| crystal | symmetry | case | functional | remark | result |
|---|---|---|---|---|---|
| amorphous In-Ga-Zn-O (In:Ga:Zn = 3:2:1) | - | In atom (bonded to 6 O; 3.03 Å from the defect) at interstitial H (charge +1; as a hydroxyl; nearest metals In at 2.5 Å, Zn at 2.5 Å, Zn at 2.8 Å, In at 2.9 Å and In at 3.0 Å) | LAK on r2SCAN geometries | such values missed their lab check, which had only other elements; a learned potential made the glass | quadrupole coupling C_Q of ¹¹⁵In 207 MHz |
| TaN | P-6m2 | free-standing 1.3 nm thick (0001) film, 9 atomic layers, both faces Ta-terminated, with 6.7 H atoms/nm² adsorbed in an ordered layer on the top face, 300 K, current along [11-20] | PBEsol + non-self-consistent spin-orbit coupling on rescaled r2SCAN geometries | not checked against measurements; a slightly lower magnetic state may exist | ballistic conductance per width (Fermi level shifted by -0.2 eV) 5.81 G₀/nm; ballistic conductance per width (Fermi level shifted by -0.1 eV) 5.31 G₀/nm; ballistic conductance per width (Fermi level shifted by +0.1 eV) 4.39 G₀/nm; ballistic conductance per width (Fermi level shifted by +0.2 eV) 4.29 G₀/nm |
| a-Ta2O5 with OH coverage of 4.7 nm⁻² | - | Si atom (in Cl3Si; bonded to 3 Cl, and to O of the surface) of reacted SiCl4 (split into Cl3Si (on O) and Cl (with no bond to the surface)), θ = 0.79 nm⁻² | r2SCAN ΔSCF on r2SCAN+rVV10 geometries | not checked against measurements; one small patch, and a learned potential made the glass; the surface is metastable, as it has a lower form; other products may be lower | core-level Si 2p3/2 binding-energy shift (relative to Si bonded to 4 Cl in gaseous SiCl4) -2.64 eV; initial-state part of the Si 2p3/2 shift (relative to Si bonded to 4 Cl in gaseous SiCl4) -1.67 eV; final-state (screening) part of the Si 2p3/2 shift (relative to Si bonded to 4 Cl in gaseous SiCl4) -0.97 eV |
| amorphous In-Ga-Zn oxide (In:Ga:Zn = 1:3:2) | - | O atom (bonded to 3 Ga; 3.50 Å from the defect) at an O vacancy (charge +2; the missing O was bonded to 1 In, 2 Ga and 1 Zn; nearest metals In at 2.1 Å, Zn at 2.3 Å, Ga at 2.4 Å, Ga at 2.4 Å and In at 2.8 Å) | HSE06 on r2SCAN geometries | such values missed their lab check; a learned potential made the glass | quadrupole coupling C_Q of ¹⁷O 4.99 MHz |
| diamond-cubic germanium | Fd-3m | pair made of substitutional Si and substitutional Bi, at the measured lattice, charge +1, C3v symmetry, local vibrational mode: the highest of 2, 2-fold degenerate | RPBE | - | harmonic wavenumber (64-site cell, one k-point) 401 cm-1 |
| beta-trisilicon tetranitride | - | Ag at an interstitial site, charge 0, spin 1/2, about C3h symmetry, nucleus: N with 3 Si at 1.73 to 1.74 Å, 5.23 Å from the atom with the most spin, mean of 3 alike | PBEsol on HSE06 geometries | - | isotropic ¹⁴N hyperfine coupling a 1.61 MHz; axial ¹⁴N hyperfine coupling b (A∥ = a + 2b) 0.08 MHz; quadrupole coupling eQVzz/h of ¹⁴N -2.21 MHz; net spin on the atom (in its Voronoi cell) 0.002 electrons |
| amorphous InGaZnO4 cooled from the melt at 3 K/ps | - | Zn atom (bonded to 4 O; 2.89 Å from the defect) at an O vacancy with one H 2.2 Å away (charge -1; as H on metal; the missing O was bonded to 1 In, 1 Ga and 2 Zn; the metals nearest to the vacant site are Ga at 1.7 Å, Zn at 1.8 Å, Zn at 2.3 Å, In at 2.4 Å and Zn at 2.9 Å) | LAK on r2SCAN geometries | such values missed their lab check; a learned potential made the glass; metals trap two of the electrons, and in HSE06 such forms are almost never as stable as charge +1 | quadrupole coupling C_Q of ⁶⁷Zn -20.9 MHz |
| second intermediate in the aqueous cleavage of the Ge-Ge bond of GeH(GeH3)(OH)-GeH3 (a cluster model of germanium) by HF with H3O⁺ | - | 3 further explicit waters, etchant at 1 mol/L, its parts already together, associative path; at this point: with the bond broken and a new group on the center | B3LYP-D4/C-PCM | - | Ge-Ge distance (bond to the leaving group) 4.177 Å; Ge-F distance (new bond) 1.825 Å; angle between the new bond and the bond to the leaving group 87 degrees |